Computed values

| Formula | Symmetry | Functional | Result |
|---|---|---|---|
| CsTl2ZrBr8 | P2/m | r2SCAN+rVV10 | interband ε_2 at 0.5 eV 0.00; interband ε_2 at 0.75 eV 0.01; interband ε_2 at 1 eV 0.07; interband ε_2 at 1.25 eV 0.09; interband ε_2 at 1.5 eV 0.14; interband ε_2 at 2 eV 0.08 |
| Sc₃BSb | Pm3̄m | DFT (r2SCAN) | interband ε_2 at 3 eV 21; interband ε_2 at 5 eV 9.5 |
| PtAuGe₃ | C2/m | DFT (r2SCAN) | interband ε_2 at 3 eV 17; interband ε_2 at 5 eV 6.8 |
| Pt₂Te₃Se | C2/m | r2SCAN+rVV10 | interband ε_2 at 0.5 eV 26; interband ε_2 at 0.75 eV 33; interband ε_2 at 1 eV 45; interband ε_2 at 1.25 eV 38; interband ε_2 at 1.5 eV 29; interband ε_2 at 2 eV 28 |
| LaMnAgSi₂ | I4̄m2 | DFT (r2SCAN) | interband ε_2 at 3 eV 14; interband ε_2 at 5 eV 9.4 |
| CaZrZn₂ | P4/mmm | DFT (r2SCAN) | interband ε_2 at 3 eV 11; interband ε_2 at 5 eV 5.3 |
| La₂YRu | Pnma | DFT (r2SCAN) | interband ε_2 at 3 eV 15; interband ε_2 at 5 eV 5.4 |
| Ba2Pd4InAs3 | P-4m2 | DFT (r2SCAN) | interband ε_2 at 3 eV 6.9; interband ε_2 at 5 eV 6.5 |